| Compound | Symmetry | Functional | Remark | Alloy formation enthalpy from the Fd-3m parent compounds NbCo2 and WCo2 [meV per atom] |
|---|---|---|---|---|
| Co4WNb | F-43m | SevenNet-l3i5 (machine-learned potential) | doubtful: the cell and its end members may not have kept one structure | 16.57 |
| Co16WNb7 | P-43m | SevenNet-l3i5 (machine-learned potential) | doubtful: the cell and its end members may not have kept one structure | 9.744 |